Calculated properties

- Cs₂Rh₂NiS₄ (Cmcm): PET-OMat-S (machine-learned potential) bulk modulus K 23 GPa
- TaSb (P2₁3), in the ScSb lattice: HSE06 computed bandgap energy 0.0 eV
- Sr₃Pd₃Ga₂Sn (Cm): r²SCAN atomic volume 23 Å3/atom
- MgHgZnSe₃ (Imm2), in the MgHgZnS₃ lattice: HSE06 computed bandgap energy 2.0 eV
- HfMo₂S₈ (P3̄m1): r²SCAN+D3(BJ) atomic volume 25 Å3/atom
- ordered Si₀.₅Ge₀.₂₅Sn₀.₂₅ (Pmm2), +1.5% (001) biaxial strain: LDA atomic volume 24 Å3/atom
- TiPtAl₂ (P2₁/m): PET-OMat-S (machine-learned potential) E_form -0.7 eV per atom
- Ba₂CuO₃ (Immm), -2.4% (001) biaxial strain: PBEsol atomic volume 16 Å3/atom